Calculated properties

r2SCAN+rVV10 gives a free-standing (001) film of 2 cation layers cut from polar orthorhombic (Pca21) HfO2 (polar axis c, bare, faces named by its polarization as cut) (remark: not checked against measurements; the film left that phase as it relaxed, and what it became depends on the search; the k-mesh can miss a band edge) an ionisation energy (polarization's positive face) of 7.57 eV, an ionisation energy (polarization's negative face) of 7.57 eV, an electron affinity (polarization's positive face) of 2.77 eV, an electron affinity (polarization's negative face) of 2.77 eV and a computed band gap (counting any surface states) of 4.8 eV.

r2SCAN on HSE06 geometries predicts that a B-site vacancy in hexagonal BN (at the measured lattice, charge -2, spin 1/2, about Cs symmetry, nucleus: N with 2 B at 1.39 to 1.40 Å, with the most spin, mean of 2 alike) has a net spin on the atom (in its Voronoi cell) of 0.442 electrons.

r2SCAN+rVV10//rev-vdW-DF2 gives the reaction Al(CH3CH(CH2)CH3)(N(CH3)2)* → Al(N(CH3)2)* + CH3CH(CH2)CH3* on Al-terminated Al3Ti(110) (remark: the same calculation in rev-vdW-DF2 missed its lab check; the top lies below the separated reactants or products) an activation barrier from the adsorbed reactant of 0.91 eV.

r2SCAN+rVV10 gives a surface Si atom (bonded to 3 Ni, and to 2 O of the adsorbate; 0.3 Å above the adsorbate-free surface's top heavy atom) beside reacted O3 (split into O (on Si) and 2 × O (on Ni and Si)) on clean (010)-oriented NiSi surface (Pnma convention, b shorter than a and c) (at a coverage of 0.89/nm²) (remark: the thin slab distorts; the surface is metastable, as it has a lower form; other products may be lower) a shortest bond length Si-Ni of 2.29 Å, a longest bond length Si-Ni of 2.48 Å, a shortest bond length Si-O (to the adsorbate) of 1.69 Å and a longest bond length Si-O (to the adsorbate) of 1.74 Å.

LDA gives vacancy-compensated 12.5 cation% Y-doped ZrO₂ in the polar Pca21 structure (3.12% of O sites vacant, layer-by-layer dopant filling of adjoining cation planes stacked along a) (variable-cell relaxation to zero stress, Zr₂₈Y₄O₆₂ supercell) (remark: not checked against measurements; the polar phase is strongly distorted) a Hill bulk modulus of 215 GPa and a Hill shear modulus of 93 GPa.

PBEsol ΔSCF on r2SCAN+rVV10 geometries gives an O atom (bonded to S, and to Al and Ni of the surface) of intact adsorbed SO2 on bare NiAl (110) substrate (at a coverage of 1.08/nm²) (remark: not checked against measurements) a core-level O 1s binding-energy shift (relative to O bonded to S in gaseous SO2, after adding the adsorbate-free surface's work function) of -4.04 eV.

PBEsol (partly with r2SCAN force constants) + T-matrix and Boltzmann transport gives Si-site Zr in 4H-SiC (polytype 4H, Si_k site, neutral charge state, directional average) (remark: the same calculation in r2SCAN missed its lab check; rough, as it's largely extrapolated to long waves; from a small supercell, whose images affect the defect strongly) a lattice thermal conductivity at 300 K (1e21 defects/cm³) of 56.6 W/(m K).

r2SCAN+rVV10//rev-vdW-DF2 gives Al(C₂H₅)Cl₂ on Al-terminated γ-TiAl(110) (remark: the same calculation in rev-vdW-DF2 missed its lab check; the slab's lower magnetic state isn't used) an adsorption energy (negative if bound) of -1.94 eV and a formation energy (against Al(s), CH4(g), HCl(g) and H2(g)) of -2.60 eV.